Compound & Symmetry & Theory & Density of states within about 0.4 eV of the Fermi level [states/eV per atom] \\
\hline
Sc2AgGa & P4/mmm & HSE06 & 0.484 \\